Computed values

1. Cu₃AsS₄ (space group #215), sodium dopant on an arsenic site, 1 out of 4: mBEEF average DOS within approximately ±0.4 eV of the Fermi level 0.504 states/eV per atom